DFT results

At the SevenNet-0 (machine-learned potential) level, MoV3O8 (space group Cm) shows a bulk modulus of 122 GPa.
At the TPSS level, VTi3O8 (space group Cmmm) (ε_biax = +1.2% in the (001) plane) shows a magnetic moment of 0.1 μB/atom.